formula	symmetry	system	functional	remark	result
GdIrC4	Pbam	-	PBE+U	-	highest spin magnetic moment among all atomic sites 6.890 Bohr magnetons
orthorhombic SnMnLiO₄	Pmc2₁	ferromagnetic	revTPSS	doubtful: it includes the strain energy of another functional's geometry	formation energy per atom -1.75 eV/atom
tetragonal NbDyS₄	I-4m2	at a pressure of 2 GPa	PBEsol	-	unit-cell edge length a 4.989 Å; unit-cell edge length c 10.78 Å; density 4.748 g/cm³; mean distance to the closest neighbouring atom 2.445 Å; minimum first-shell coordination distance d_min of Dy 2.513 Å; distance from dysprosium to the furthest atom in its first coordination sphere 2.675 Å
orthorhombic AlB₅P₆	Amm2	-	LDA	doubtful: it includes the strain energy of another functional's geometry	formation energy per atom 0.16 eV/atom
tetragonal Ni₁₆Cr₆Ge₇	I-42m	-	PBE	-	atomic volume 12.5 Å3/atom
ZrGeSi2O8	P1	-	PBE	doubtful: it includes the strain energy of another functional's geometry	relative energy vs. the C2 ordering with 100% heteroatomic pairs -1.162 meV per atom
TiSiGe	F222	-	r²SCAN	-	formation energy per atom -0.43 eV/atom
monoclinic ordered Mg₀.₅Zn₀.₅WO₄	P2	+2% (001) biaxial strain	r²SCAN	-	orientationally averaged effective hole mass (harmonic average) 2.512 m₀
hexagonal-diamond germanium	-	-	optB86b-vdW	doubtful: the k-mesh, or the interpolation on it, may be too coarse	lowest ω_opt(Γ) (< 0 if imaginary) 46.13 cm-1
tetragonal IrCaBaO₄	I4mm	-	MACE-MPA-0 (machine-learned potential)	-	formation energy per atom -2.00 eV/atom
rhombohedral AlBiSb₂Te₆	R3m	(0001) in-plane biaxial strain of +2.4%, no out-of-plane cell relaxation	optB88-vdW	-	theoretical minimum direct band gap 0.395 eV
tetragonal Bi₂MnNbBa	I-4m2	-	PBEsol	-	atomic volume 27.0 Å3/atom
orthorhombic ordered In₀.₆Ga₀.₄P₀.₂As₀.₈	Imm2	under +6.75% shear between [001] and [010]	HSE06	-	theoretical minimum direct band gap 0.382 eV
trigonal GaIn₅N₆	P3m1	-	MACE-MPA-0+D3(BJ) (machine-learned potential)	-	bulk elastic modulus 125 GPa
ZnFeC2O6	R-3	-	r²SCAN+rVV10	-	formation energy per atom -1.54 eV/atom
rhombohedral ordered AlP₀.₂₅As₀.₅Sb₀.₂₅	R3m	-	GFN1-xTB (tight binding)	-	atomic volume 22.3 Å3/atom